Compound  Case  Method  Remark  Nuclear quadrupole coupling constant C_Q of ¹⁷O [MHz]  η_Q
reduced-density amorphous InGaZnO4 (ρ = 5.53 g cm⁻³)  O atom (of a hydroxyl; neighbours Ga at 1.98 Å (which has 5 O), Zn at 2.04 Å (5 O), Ga at 2.26 Å (5 O); H at 0.967 Å; 0.97 Å from the defect) at interstitial H (charge +1; as a hydroxyl; nearest metals Zn at 2.4 Å, Ga at 2.6 Å, Ga at 2.6 Å, In at 3.1 Å and Zn at 3.2 Å)  LAK on r2SCAN geometries  such values missed their lab check; a learned potential made the glass  -6.55  0.49